With r²SCAN, we obtain for a neutral Sc vacancy in Sc2PdGa3 [P63/mmc] (36-atom cell) a density of states within about 0.4 eV of the Fermi level of 0.659 states/eV per atom.
With r²SCAN, we obtain for Al_In in HfAuIn [P-6m2, hexagonal] (1 out of 12) (remark: doubtful) a density of states within about 0.4 eV of the Fermi level of 0.446 states/eV per atom.
With HSE06, we obtain for neutral V_S in Co2AuS4 [I41/amd, tetragonal] (periodic cell with 28 atoms) a density of states within about 0.4 eV of the Fermi level of 0.225 states/eV per atom.
Calculations on Sn_Zn in LaAgZn2 [Fm-3m, cubic] (1 out of 16) with r²SCAN yield a density of states within about 0.4 eV of the Fermi level of 0.423 states/eV per atom.
Calculations on NbPd9Al2 [P4/mmm, tetragonal] with r²SCAN yield a density of states within about 0.4 eV of the Fermi level of 0.442 states/eV per atom.
With LDA, we obtain for neutral V_Y (next to 3 P and 2 Se) in Y8P4Se3 [C2/m, monoclinic] (periodic cell with 30 atoms) a density of states within about 0.4 eV of the Fermi level of 0.408 states/eV per atom.
With LDA, we obtain for Y3Sc3SiSe3S2 [P1, triclinic] a density of states within about 0.4 eV of the Fermi level of 0.441 states/eV per atom.
Calculations on SrPd2Ga5 [Immm, orthorhombic] with r²SCAN+SOC yield a density of states within about 0.4 eV of the Fermi level of 0.296 states/eV per atom.
Calculations on neutral V_Cl in Rb2AgBr3Cl [Amm2, orthorhombic] (periodic cell with 28 atoms) with r²SCAN yield a density of states within about 0.4 eV of the Fermi level of 0.323 states/eV per atom.
With PBEsol, we obtain for Sn3GeSi10 [Cm] a density of states within about 0.4 eV of the Fermi level of 0.136 states/eV per atom.
With HSEsol, we obtain for Y2RuNiGa4 [Amm2, orthorhombic] a density of states within about 0.4 eV of the Fermi level of 0.450 states/eV per atom.
Calculations on neutral V_Mg in MgMoPd6 [P4/mmm, tetragonal] (periodic cell with 32 atoms) with HISS yield a density of states within about 0.4 eV of the Fermi level of 0.311 states/eV per atom.
Calculations on a neutral Sn interstitial in SnGe13 [P1] (28-atom cell) with HSE06 (remark: doubtful: a label or description may not fit the structure that was computed) yield a density of states within about 0.4 eV of the Fermi level of 0.102 states/eV per atom.
Calculations on O substituting for C (site 1 of 2) in TaNb2CN2 [P3m1] (1 in 8) with HISS yield a density of states within about 0.4 eV of the Fermi level of 0.217 states/eV per atom.
Calculations on Ga_Ta in hexagonal Ta2N [P-31m, trigonal] (16.7% Ga doping) with PBEsol yield a density of states within about 0.4 eV of the Fermi level of 0.363 states/eV per atom.
Calculations on Ta_Fe (next to 4 Fe and 4 Ge) in Fe3Ge [Fm-3m, cubic] (1 out of 24) with PBEsol yield a density of states within about 0.4 eV of the Fermi level of 0.840 states/eV per atom, a spin polarisation near the Fermi level of -2.77 %, a net spin moment of the cell of 39.76 μB and a largest spin moment on one atom of 2.564 μB.